DFT results

Compound, System, Theory, Remark, Enthalpy of formation [eV atom⁻¹]
Pt3Se2S4, 2D slab, PW91, doubtful: it includes the strain energy of another functional's geometry, -0.4